Calculated properties

Crystal, Space group, System, measured, Theory, Remark, Formation energy [eV/atom]
MoZr2N3, P-3m1, -, -, DFT (LDA), -, -1.63
rhombohedral Ge3Si3N8, #166, -, -, DFT-PBE, doubtful, -0.32
HfTiN2, P-6m2, -, -, PET-OMat-S (machine-learned potential), -, -1.43
tetragonal titanium niobium carbide TiNbC2, #123, -, -, DFT-PBE, -, -0.79
hexagonal sodium beryllium arsenide NaBeAs, #194, -, -, DFT-PBEsol, -, -0.37
trigonal CdPbSSe, #156, -, -, DFT-PBEsol, doubtful: it includes the strain energy of another functional's geometry, -0.41
cubic molybdenum iron boride Mo4Fe2B, #227, -, -, DFT-PBE, -, -0.02
rhombohedral Ni3SO6, #146, FM, -, DFT-PBE, -, -0.63
tetragonal strontium hafnium zirconium oxide Sr2HfZrO6, #123, -, -, SevenNet-l3i5+D3(BJ) (machine-learned potential), -, -3.36
rhombohedral lanthanum aluminum oxide LaAlO3, #148, -, "LaAlO3 (perovskite, R-3c): formation enthalpy -1801.6 kJ/mol (298 K)", WC, doubtful: it includes the strain energy of another functional's geometry, -3.16
Au4SbAs, P4mm, -, -, DFT-PBE, -, 0.10
tetragonal magnesium tin cadmium sulfide Mg2SnCdS4, #123, -, -, DFT-PBE, doubtful: it includes the strain energy of another functional's geometry, -0.87
monoclinic strontium zirconium carbide SrZrC4, #12, -, -, DFT-r2SCAN, doubtful: it includes the strain energy of another functional's geometry, -0.18
YAH (AlYO3), -, -, "AlYO3 (perovskite, Pnma): formation enthalpy -3.7589 eV/atom (298 K)", DFT-PBEsol, -, -3.39
hexagonal Ti-Pb-Tl-Sn compound Ti12Pb2TlSn, #187, -, -, DFT-r2SCAN, -, -0.15
rhombohedral Zr3Ge3N8, #146, -, -, PET-OMat-S (machine-learned potential), -, -0.67
cubic Sr-Pb compound SrPb3, #221, -, -, SevenNet-0 (machine-learned potential), -, -0.36
tetragonal titanium lutetium aluminum oxide TiLuAl2O6, #123, -, -, DFT-PBE, -, -2.70
Al4AsN3, P-43m, -, -, DFT-r2SCAN, -, -1.01
cubic scandium lead tantalum sulfide ScPb2TaS6, #225, -, -, DFT-PBEsol, -, -0.81
rhombohedral Ru-Pd compound RuPd, #166, -, -, DFT (LDA), doubtful: it includes the strain energy of another functional's geometry, 0.23
monoclinic BaO6BrCl, #9, -, -, MACE-MPA-0+D3(BJ) (machine-learned potential), -, -1.05
orthorhombic GeTiO4, #65, -, -, DFT-PBEsol, -, -2.46
YHfZr2, P3m1, -, -, DFT-r2SCAN, doubtful: it includes the strain energy of another functional's geometry, 0.08